WCaB<sub>4</sub> (Pbam) by r²SCAN -> (ρλ)_max (worst transport axis) 159 ×10⁻¹⁶ Ω m²
Co<sub>3</sub>Hf<sub>2</sub>Sc (P-3m1) by r²SCAN -> (ρλ)_max (worst transport axis) 16.6 ×10⁻¹⁶ Ω m², degree of spin polarization of the current 72 %
Au<sub>5</sub>PtPd<sub>4</sub> (P-1) by r²SCAN -> (ρλ)_max (worst transport axis) 15.2 ×10⁻¹⁶ Ω m²
MoCu4 (I4/mmm) by r²SCAN -> (ρλ)_max (worst transport axis) 16.7 ×10⁻¹⁶ Ω m²
Sc6MnGa5 (Immm) by r²SCAN -> (ρλ)_max (worst transport axis) 22.1 ×10⁻¹⁶ Ω m², degree of spin polarization of the current 46 %
AuPd<sub>12</sub>Fe<sub>6</sub> (R-3) by r²SCAN -> (ρλ)_max (worst transport axis) 14.3 ×10⁻¹⁶ Ω m², degree of spin polarization of the current 82 %
Rh<sub>5</sub>MnS (P4/mmm) by r²SCAN -> (ρλ)_max (worst transport axis) 10.5 ×10⁻¹⁶ Ω m², degree of spin polarization of the current -9 %
BaPt3As (Cmcm) by r²SCAN -> (ρλ)_max (worst transport axis) 39.2 ×10⁻¹⁶ Ω m²
Al<sub>8</sub>ZnNi<sub>6</sub> (R-3) by r²SCAN -> (ρλ)_max (worst transport axis) 19.6 ×10⁻¹⁶ Ω m²
Pd<sub>2</sub>Ni<sub>2</sub>Zr<sub>2</sub>HfSb<sub>4</sub> (Pm) by r²SCAN -> (ρλ)_max (worst transport axis) 121 ×10⁻¹⁶ Ω m²
Cu14AuAl (Amm2) by r²SCAN -> (ρλ)_max (worst transport axis) 9.93 ×10⁻¹⁶ Ω m²
TaZr<sub>2</sub>HfN<sub>4</sub> (P2/m) by r²SCAN -> (ρλ)_max (worst transport axis) 7.92 ×10⁻¹⁶ Ω m²
ordered Ba<sub>0.8</sub>Sr<sub>0.2</sub>Mg (P4/mmm) by r²SCAN -> (ρλ)_max (worst transport axis) 32.5 ×10⁻¹⁶ Ω m²
CuPd<sub>2</sub>Nb (I4/mmm) by r²SCAN -> (ρλ)_max (worst transport axis) 22.0 ×10⁻¹⁶ Ω m², degree of spin polarization of the current 13 %
Bi<sub>2</sub>In<sub>8</sub>Zn (Immm) by r²SCAN -> (ρλ)_max (worst transport axis) 15.9 ×10⁻¹⁶ Ω m²
MoLa<sub>2</sub>C<sub>2</sub> (Pnma) by r²SCAN -> (ρλ)_max (worst transport axis) 37.6 ×10⁻¹⁶ Ω m²